{"compound": "VNi7", "space_group": "P-6m2", "method": "mBEEF", "electronic DOS in a window of about ±0.2 eV centered on the Fermi energy [states/eV per atom]": 1.460}
{"compound": "UPdGe", "space_group": "P-62m", "method": "DFT (r2SCAN)", "electronic DOS in a window of about ±0.2 eV centered on the Fermi energy [states/eV per atom]": 0.949, "spin polarization around the Fermi energy [%]": 71.49, "largest single-site spin moment (m_max) [Bohr magnetons]": 2.471}